DFT results

formula  case  method  remark  result
Langmuir–Hinshelwood step cyclo[CCH₂CH₂CHCHCHCH₂CH](a) + O(a) → cyclo[CCH₂CH₂CCHCH₂CHCH](a) + OH(a) over Ir(100)  -  harmonic transition-state theory on rev-vdW-DF2  this method missed its lab check on barriers  log10 of the forward rate constant in s⁻¹ (200 °C, per site at unit coverages) 6.4; log10 of the forward rate constant in s⁻¹ (300 °C, per site at unit coverages) 7.4; log10 of the forward rate constant in s⁻¹ (400 °C, per site at unit coverages) 8.2; log10 of the backward rate constant in s⁻¹ (300 °C, per site at unit coverages) 3.7
reaction Rh(MeCp)(chd)* + O* → Rh(cyclo[C(CH2)CHCHCHCH])(chd)* + OH* on Rh(111) precovered with 7.6 O per nm²  1.57 nm² cell, chd: 1,3-cyclohexadiene  harmonic transition-state theory on optB88-vdW//rev-vdW-DF2  the same calculation in rev-vdW-DF2 missed its lab check on clean surfaces' barriers; includes a transfer of charge that depends on the cell, and is probably overstated; the layer has a lower arrangement that the search missed; the layer rearranges into a higher form than its reference, and a lower one may exist; the search may have missed a lower arrangement of the layer; may be too fast, as any rise to the separated fragments isn't counted  log10 of the forward rate constant in s⁻¹ (200 °C, per site at unit coverages) 1.2; log10 of the forward rate constant in s⁻¹ (300 °C, per site at unit coverages) 3.1; log10 of the forward rate constant in s⁻¹ (400 °C, per site at unit coverages) 4.5
reaction CH3OH* → CH3* + OH* on Ru(10-15) precovered with 1.2 dmbd per nm²  1.69 nm² cell, dmbd: 2,3-dimethylbutadiene  harmonic transition-state theory on r2SCAN+rVV10//rev-vdW-DF2  the same calculation in rev-vdW-DF2 missed its lab check on clean surfaces' barriers  log10 of the forward rate constant in s⁻¹ (200 °C) -0.1; log10 of the forward rate constant in s⁻¹ (300 °C) 2.2; log10 of the forward rate constant in s⁻¹ (400 °C) 3.8; log10 of the backward rate constant in s⁻¹ (300 °C, per site at unit coverages) -13.1; log10 of the reaction probability per collision from the gas (300 °C, if the layer doesn't block it) -4.6